He_i^{0} in Ca3Au9Sn2 (C2/m, no. 12) (28 atoms per supercell, pure elements as reference) was studied in PET-OMat-S (machine-learned potential), where its ΔEf equals 0.8 eV.
Sn_Cu^{0} (site 5 of 5) in AuCu5Sn3Bi3 (P3m1, no. 156) (36 atoms per supercell, pure elements as reference) was studied in HSE06 (remark: doubtful: it includes the strain energy of another functional's geometry), where its ΔEf equals 0.9 eV.
Sr_Nb^{0} in Sr3Nb4O12 (Im-3, no. 204) (38 atoms per supercell, pure elements as reference) was studied in PBEsol, where its ΔEf equals 1.5 eV.
V_Si^{0} in ordered Ge0.75Si0.25 (Pmmn, no. 59) (32-atom supercell, Si-rich conditions) was studied in PBEsol, where its ΔEf equals 2.6 eV.
Within SevenNet-0 (machine-learned potential), V_S^{0} (site 2 of 3) in ordered Cd0.5Hg0.5S0.5Te0.5 (P3m1, no. 156) (36 atoms per supercell, pure elements as reference) is found to have a ΔEf of 1.3 eV.
Zn_Cd^{0} (site 1 of 2) in ordered Cd0.75Zn0.25S0.5Se0.5 (Cmm2, no. 35) (32 atoms per supercell, pure elements as reference) was studied in r2SCAN+D4 (remark: doubtful: it includes the strain energy of another functional's geometry), where its ΔEf equals -0.2 eV.
A neutral As vacancy (site 1 of 4) in InGaAs2 (R3) (32-atom cell, from the pure elements) was studied in PBEsol (remark: doubtful), where its ΔEf equals 2.3 eV.
Vac_V^{0} (site 1 of 2) in ordered WVS3.5Se0.5 (Cm, no. 8) (24 atoms per supercell, pure elements as reference) was studied in PET-OMat-S (machine-learned potential) (remark: doubtful: it includes the strain energy of another functional's geometry), where its ΔEf equals 4.7 eV.
Within r²SCAN, V_Sc^{0} (site 2 of 3) in Sc5Ru4Ga (P4/mmm, no. 123) (40 atoms per supercell, pure elements as reference) is found to have a ΔEf of 5.2 eV.
Within r2SCAN+D3(BJ)-ATM, V_Cu^{0} (site 2 of 4) in Au3Cu4InSn8 (P3m1, no. 156) (48 atoms per supercell, pure elements as reference) is found to have a ΔEf of 0.4 eV.
Within TM, a neutral S-on-Se antisite (next to 3 Mo) in WMo3S4Se4 (P-6m2) (36-atom cell, from the pure elements) (remark: doubtful: it includes the strain energy of another functional's geometry) is found to have a ΔEf of -0.4 eV.
Within r²SCAN, V_Pd^{0} in Pd2Ag2Al (I4/mmm, no. 139) (25 atoms per supercell, pure elements as reference) is found to have a ΔEf of 1.8 eV.
Within rVV10+SOC, V_Ir^{0} in YTiIr2Al (I-4m2, no. 119) (25 atoms per supercell, pure elements as reference) is found to have a ΔEf of 3.0 eV.
Within LDA, V_Sn^{0} (site 3 of 4) in CdSn7O8 (Pmm2, no. 25) (32 atoms per supercell, pure elements as reference) (remark: doubtful: it includes the strain energy of another functional's geometry) is found to have a ΔEf of 2.4 eV.
Within HSE06, H_i^{0} in MgCd2Zn3O6 (Pm, no. 6) (24 atoms per supercell, pure elements as reference) (remark: doubtful: it includes the strain energy of another functional's geometry) is found to have a ΔEf of 0.8 eV.
Within HSE06, V_Sb^{0} (next to 3 Cu) in Sr2NiCuSb2 (P-6m2, no. 187) (24 atoms per supercell, pure elements as reference) (remark: doubtful: it includes the strain energy of another functional's geometry) is found to have a ΔEf of 3.2 eV.